DFT results

Compound  Case  Method  Remark  ¹⁷O quadrupolar coupling constant C_Q [MHz]  η (EFG)
amorphous InGaZnO$_4$ generated with a cooling rate of 3 K/ps  O atom (bonded to 1 In, 1 Ga and 2 Zn; 3.43 Å from the defect) at interstitial H (charge -1; as a hydroxyl; nearest metals Ga at 2.5 Å, Zn at 2.5 Å, In at 2.6 Å, In at 2.6 Å and Zn at 3.3 Å)  r²SCAN  such values missed their lab check; a learned potential made the glass; it may ionize in a larger cell; metals trap two of the electrons, and in HSE06 such forms are almost never as stable as charge +1  -3.11  0.69